Calculated properties

crystal, space group, case, functional, remark, "segregation energy (on the site nearest the fault plane, negative if bound) [eV]"
RhAl, Pm-3m, "Pt on Rh's site at the antiphase boundary on (110), with a shift of 1/2[1-11], after sliding sideways from the ideal structure", PBEsol on r2SCAN geometries, not checked against measurements, -0.709